First-principles data

Crystal, System, Method, Remark, Result
cyclo-CH(O)CHCHCHCHCH adsorption structure on Mo(110), -, optB88-vdW//rev-vdW-DF2, the same calculation in rev-vdW-DF2 missed its lab check, "formation energy taking H2O(g), CH4(g) and H2(g) as reference states 3.95 eV"
RuF on Ru(0001), -, RPBE//rev-vdW-DF2, the same calculation in rev-vdW-DF2 missed its lab check, "ΔEf (vs. Ru(s), HF(g), H2(g)) 0.26 eV"
phosphorus adatom at the silicon-terminated (112) face of tetragonal MoSi2, -, rev-vdW-DF2, this method missed its lab check; the surface itself rearranges, formation energy relative to PH3(g) and H2(g) -1.13 eV
an O vacancy near the interface of amorphous HfO2 on amorphous In3GaZn2O8, "3.4 Å into the amorphous HfO2 from interface 2, at a site bonded to 4 Hf, Fermi level at the VBM of amorphous In3GaZn2O8, against O2 molecules", r2SCAN, one site in one model; a lower structure may be missing; not checked against measurements, formation energy of the defect with charge q = +2 0.36 eV
cyclo[CH2CH2CH2CH2CH2CH] adsorbed on Ir(211), -, optB88-vdW//rev-vdW-DF2, the same calculation in rev-vdW-DF2 missed its lab check, formation energy relative to CH4(g) and H2(g) 3.11 eV
N on O's site in amorphous InGaZnO4 of low density (4.75 g/cm³), "at an O site originally bonded to Ga at 1.84 Å, Ga at 2.02 Å, In at 2.25 Å, Zn at 2.35 Å, Fermi level at the conduction band minimum, against ½N2 and ½O2", DD-PBE0, "a learned potential made the glass; not checked against measurements, and a related check on crystals missed; a single hole may be bound too weakly; one site in one model", formation energy at charge 0 4.72 eV
cyclo[CCH(O)CHCHCH] adsorbed on Rh(211), -, r²SCAN+rVV10//rev-vdW-DF2, the same calculation in rev-vdW-DF2 missed its lab check; the slab's lower magnetic state isn't used, "formation energy taking H2O(g), CH4(g) and H2(g) as reference states 5.49 eV"
Co(cyclo[CCHCHCHCH])(CO)2 adsorbed on Co/Si-terminated CoSi(100), -, RPBE//rev-vdW-DF2, "the same calculation in rev-vdW-DF2 missed its lab check; some starts fell apart, so it may be short-lived", "formation energy ΔEf with respect to solid cobalt and gaseous CH4, H2O and H2 9.65 eV"
Co(CO)3* on Co/Si-terminated CoSi2(110), -, rev-vdW-DF2, this method missed its lab check, "formation energy ΔEf with respect to solid cobalt and gaseous CH4, H2O and H2 3.77 eV"
"CH2CCHCCH2* on NiSi(010) (Ni/Si termination, cell with b < a < c)", -, r²SCAN+rVV10//rev-vdW-DF2, the same calculation in rev-vdW-DF2 missed its lab check, formation energy relative to CH4(g) and H2(g) 4.65 eV
Ni(CH2CHCH)Cp adsorbed on Si-terminated NiSi2(111), -, RPBE//rev-vdW-DF2, the same calculation in rev-vdW-DF2 missed its lab check, "ΔEf (vs. Ni(s), CH4(g), H2(g)) 10.22 eV"
CH3CH2CHC on W(110), -, rev-vdW-DF2, this method missed its lab check, formation energy relative to CH4(g) and H2(g) 2.05 eV
N_O in amorphous In-Ga-Zn-O (In:Ga:Zn = 1:1:2), "at an O site originally bonded to Zn at 1.92 Å, Zn at 1.95 Å, In at 2.11 Å, Fermi level at the conduction band minimum, against ½N2 and ½O2", HISS, "a learned potential made the glass; not checked against measurements, and a related check on crystals missed; one site in one model", formation energy at charge -1 3.79 eV
TaI adsorbed on N-terminated ε-TaN(10-11), -, optB88-vdW//rev-vdW-DF2, the same calculation in rev-vdW-DF2 missed its lab check, "ΔEf (vs. Ta(s), HI(g), H2(g)) -1.45 eV"
COH adsorbed on Ni-terminated δ-Ni2Si(100) (axes b < a < c), -, r²SCAN+rVV10//rev-vdW-DF2, the same calculation in rev-vdW-DF2 missed its lab check, "formation energy taking CH4(g), H2O(g) and H2(g) as reference states 2.33 eV"
"RuH(PF3)2 adsorbate on RuAl(100), Al-terminated", -, optB88-vdW//rev-vdW-DF2, the same calculation in rev-vdW-DF2 missed its lab check, "formation energy ΔEf with respect to solid ruthenium and gaseous HF, PH3 and H2 -6.39 eV"
CH2CHCHC adsorbed on Al/Sc-terminated Al3Sc(111), -, r²SCAN+rVV10//rev-vdW-DF2, the same calculation in rev-vdW-DF2 missed its lab check, formation energy relative to CH4(g) and H2(g) 4.70 eV
interstitial O in amorphous In-Ga-Zn oxide (In:Ga:Zn = 4:2:3), "at a site where it rests at charge 0 as a peroxide ion, with O bonded to Ga at 1.89 Å, Zn at 2.09 Å, and O bonded to Ga at 2.05 Å, Zn at 2.25 Å, In at 2.40 Å, Fermi level at the conduction band minimum, against ½O2", HSE06, "a learned potential made the glass; not checked against measurements, and a related check on crystals missed; one site in one model", formation energy at charge 0 0.84 eV; formation energy at charge -2 -0.25 eV
CHCHCH on Co(0001), -, optB88-vdW//rev-vdW-DF2, the same calculation in rev-vdW-DF2 missed its lab check, formation energy relative to CH4(g) and H2(g) 3.00 eV
self-localized holes in the peroxide configuration (q = +2) in an amorphous Ga-Zn-O network with 5 Ga to every 1 Zn, "on atoms within a few Å of an O site at the top of the valence band, originally bonded to Ga at 1.86 Å, Zn at 1.96 Å, Zn at 1.97 Å, Ga at 2.14 Å, Fermi level at the conduction band minimum, against the perfect film", HSE06, "a learned potential made the glass; not checked against measurements, and a related check on crystals missed; one site in one model", formation energy at charge +2 4.85 eV
interstitial H near the interface of Si3N4 on Si(001), "0.3 Å into the Si from interface 2, bonded to 1 N at charge +1, bonded to 1 Si at charge -1, Fermi level at the VBM of Si, against H2 molecules", HSE06, one site in one model; not checked against measurements, formation energy of the defect with charge q = +1 -0.38 eV; formation energy of the defect with charge q = -1 0.79 eV
CH3C(CH2)NH adsorbed on Cu(111), -, RPBE//rev-vdW-DF2, the same calculation in rev-vdW-DF2 missed its lab check, "formation energy taking CH4(g), NH3(g) and H2(g) as reference states 4.30 eV"
adsorbed cyclo[C(CH2CH3)(SiCl2)CHCHCHCH] on the Si-terminated IrSi(011) surface (axes b < a < c), -, optB88-vdW//rev-vdW-DF2, the same calculation in rev-vdW-DF2 missed its lab check, "E_f (vs. CH4(g), SiH4(g), HCl(g), H2(g)) 2.49 eV"
SiBrCH3 adsorbed on Si-terminated Mo3Si(110), -, optB88-vdW//rev-vdW-DF2, "the same calculation in rev-vdW-DF2 missed its lab check; some starts fell apart, so it may be short-lived", "E_f (vs. CH4(g), SiH4(g), HBr(g), H2(g)) -1.68 eV"